DFT results

Crystal	Space group	Theory	Result
YBiTe	P4/nmm	r²SCAN	formation energy from the elements -1.18 eV atom⁻¹
LaRePO	P4/nmm, tetragonal	anisotropic Eliashberg theory in PBEsol	anisotropic Eliashberg Tc 5.2 K
RbIn₄BrCl₄	P4, tetragonal	HSE	calculated minimum direct band gap 2.49 eV
ScZrTe₄I	Pmm2, orthorhombic	r2SCAN+rVV10, for the best-conducting or the mean polarisation	photon energy for an interband contribution of 1 to the imaginary permittivity (light polarized along the best-conducting direction or polarization-averaged) 0.53 eV